formula  symmetry  system  functional  remark  defect formation enthalpy ΔH_f [eV]
Li2TaO3  C2/m  neutral O vacancy (site 1 of 2), 36-atom cell, from the pure elements  MACE-MPA-0 (machine-learned potential)  -  5.81
FeAg2ZnO4  #10  neutral Fe on the Ag site (site 2 of 2), 32-atom cell, from the pure elements  r2SCAN  -  -0.89
TaNi2Al3  #123  neutral native Al interstitial, 24-atom cell, from the pure elements  PBEsol  doubtful: a label or description may not fit the structure that was computed  5.41
UFe8Al4  #12  neutral U on the Fe site (site 2 of 2), 26-atom cell, from the pure elements  LDA  doubtful: it includes the strain energy of another functional's geometry  -1.53
ScInGe2O7  #5  neutral native In interstitial, 33-atom cell, from the pure elements  PBEsol  -  3.44
Hf2TiS2Se4  #164  neutral Ti on the Hf site, 36-atom cell, from the pure elements  HSE06+D3(BJ)  doubtful: it includes the strain energy of another functional's geometry  0.89
SrRuCuO5  #15  neutral vacancy on the Cu sublattice, 32-atom cell, from the pure elements  PET-OMat-S (machine-learned potential)  -  1.92
ScPdGa  P-6m2  neutral Sc vacancy, 36-atom cell, from the pure elements  PBEsol  doubtful  3.10